Calculated properties

complex of NV⁻ and a side-position Ge impurity in diamond at an applied strain of (−1, −1, 0)% and a ¹³C concentration of 0.7%; VASP (PBE) and PyCCE; average number of nuclear-spin memories per center: 0.196; spin dephasing time T2*: 3.29 µs; spin coherence time T2: 1.37 ms
neutral SV center with a back Ge atom in 3C-SiC with 1.1% ¹³C and 0.56% ²⁹Si; r2SCAN hyperfine tensors; average number of nuclear-spin memories per center: 0.213